According to DFT-PBEsol, wurtzite GaN doped with 8.33% Sc on the cation sites ((0001) thin film under -2% biaxial strain, one quasirandom Ga44Sc4N48 supercell, monodomain state) (remark: not checked against measurements) has an elastic constant C11 of 347 GPa, an elastic constant C12 of 156 GPa, an elastic constant C13 of 113 GPa, an elastic constant C33 of 378 GPa and an elastic constant C44 of 79 GPa.

According to DFT-PBEsol, polar orthorhombic (Pca21) ZrO2 with uncompensated vacancies on 1.56% of the O sites ((111) film at -2% biaxial strain, Zr32O63 cell, single domain, axis 1 the long one and 3 along the polarization as counted from fluorite) (remark: not checked against measurements) has an elastic constant C11 of 406 GPa, an elastic constant C22 of 379 GPa, an elastic constant C33 of 338 GPa, an elastic constant C23 of 127 GPa, an elastic constant C13 of 131 GPa and an elastic constant C12 of 176 GPa.

According to DFT (LDA), wurtzite GaN doped with 4.17% B on the cation sites ((0001) thin film under -1% biaxial strain, one quasirandom Ga46B2N48 supercell, monodomain state) (remark: not checked against measurements) has an elastic constant C11 of 394 GPa, an elastic constant C12 of 156 GPa, an elastic constant C13 of 107 GPa, an elastic constant C33 of 442 GPa and an elastic constant C44 of 98 GPa.

At the r²SCAN+rVV10 level, wurtzite Al0.75Sc0.25N doped with 8.33% B on the cation sites ((0001) thin film under -1% biaxial strain, one quasirandom Al32Sc12B4N48 supercell, monodomain state) (remark: not checked against measurements) shows an elastic constant C11 of 313 GPa, an elastic constant C12 of 148 GPa, an elastic constant C13 of 126 GPa, an elastic constant C33 of 269 GPa and an elastic constant C44 of 95 GPa.

According to DFT (r2SCAN), polar orthorhombic (Pca21) Hf0.5Zr0.5O2 with Al on 6.25% of the cation sites, Sc on 6.25% of the cation sites and compensating vacancies on 3.12% of the O sites (stress-free, one quasi-random Hf14Zr14Al2Sc2O62 cell, single domain, axis 1 the long one and 3 along the polarization as counted from fluorite) (remark: not checked against measurements; a more distorted form of the stress-free polar phase is lower) has an elastic constant C11 of 317 GPa, an elastic constant C22 of 376 GPa, an elastic constant C33 of 372 GPa, an elastic constant C23 of 124 GPa, an elastic constant C13 of 93 GPa and an elastic constant C12 of 125 GPa.

According to DFT-PBEsol, Zn-Ti co-doped wurtzite AlN with 16.7% Zn and 16.7% Ti on the cation sites ((0001) thin film under 0% biaxial strain, one quasirandom Al32Zn8Ti8N48 supercell, monodomain state) (remark: not checked against measurements) has an elastic constant C11 of 319 GPa, an elastic constant C12 of 140 GPa, an elastic constant C13 of 121 GPa, an elastic constant C33 of 274 GPa and an elastic constant C44 of 88 GPa.

According to DFT (LDA), polar o-Hf0.5Zr0.5O2 with 18.8% of the cations replaced by La and 4.69% of the O sites left vacant as compensation (fully relaxed, one Hf13Zr13La6O61 special quasirandom structure (SQS), single-domain, x_1 along the long axis and x_3 along P, with P referenced to fluorite) (remark: not checked against measurements) has an elastic constant C11 of 325 GPa, an elastic constant C22 of 347 GPa, an elastic constant C33 of 340 GPa, an elastic constant C23 of 134 GPa, an elastic constant C13 of 124 GPa and an elastic constant C12 of 135 GPa.

According to hybrid DFT (HSE06), Ca-Zr co-doped wurtzite AlN with 8.33% Ca and 8.33% Zr on the cation sites (zero stress, one Al40Ca4Zr4N48 special quasirandom structure (SQS), single-domain) (remark: not checked against measurements) has an elastic constant C11 of 328 GPa, an elastic constant C12 of 138 GPa, an elastic constant C13 of 118 GPa, an elastic constant C33 of 285 GPa and an elastic constant C44 of 101 GPa.

At the DFT (LDA) level, w-Zn0.67Mg0.33O with 2.08% Ce and 2.08% compensating vacancies on the cation sublattice (zero stress, one Zn30Mg16CeO48 special quasirandom structure (SQS), single-domain) (remark: not checked against measurements) shows an elastic constant C11 of 189 GPa, an elastic constant C12 of 111 GPa, an elastic constant C13 of 99 GPa, an elastic constant C33 of 193 GPa and an elastic constant C44 of 37 GPa.

According to r²SCAN+rVV10, wurtzite Al0.67Sc0.33N doped with 2.08% Lu on the cation sites (zero stress, one Al31Sc16LuN48 special quasirandom structure (SQS), single-domain) (remark: not checked against measurements) has an elastic constant C11 of 308 GPa, an elastic constant C12 of 150 GPa, an elastic constant C13 of 135 GPa, an elastic constant C33 of 203 GPa and an elastic constant C44 of 103 GPa.

According to DFT (LDA), Mg-Si co-doped wurtzite AlN with 8.33% Mg and 8.33% Si on the cation sites ((0001) thin film under -2% biaxial strain, one quasirandom Al40Mg4Si4N48 supercell, monodomain state) (remark: not checked against measurements) has an elastic constant C11 of 416 GPa, an elastic constant C12 of 169 GPa, an elastic constant C13 of 115 GPa, an elastic constant C33 of 408 GPa and an elastic constant C44 of 102 GPa.

At the DFT (LDA) level, wurtzite Al0.75Sc0.25N with Y on 8.33% of the cation sites (stress-free, one quasi-random Al32Sc12Y4N48 cell, single domain) (remark: not checked against measurements) shows an elastic constant C11 of 290 GPa, an elastic constant C12 of 156 GPa, an elastic constant C13 of 135 GPa, an elastic constant C33 of 208 GPa and an elastic constant C44 of 94 GPa.